Calculated properties

NbMn2B4 (Immm, #71) / r2SCAN / theoretical band-gap energy: 0.00 eV
Y4InN3 (P63/mmc) / r2SCAN / theoretical band-gap energy: 0.00 eV
La3Fe (Pnma) / r2SCAN / theoretical band-gap energy: 0.00 eV
SrSn3S4 (Pm) / HSE06 / theoretical band-gap energy: 1.18 eV
chalcopyrite AgInS2 (I-42d) / DD-r2SCANH with spin-orbit coupling / theoretical band-gap energy: 1.73 eV [experimental value: band gap 1.87 eV (chalcopyrite, 300 K)]
BaBi2O4 (C2/m, #12) / HSE06 / theoretical band-gap energy: 3.72 eV
Nb5Ge3B (P63/mcm) / r2SCAN / theoretical band-gap energy: 0.00 eV
PS2 (P21, #4) / GW (G₀W₀@r2SCAN) / theoretical band-gap energy: 2.76 eV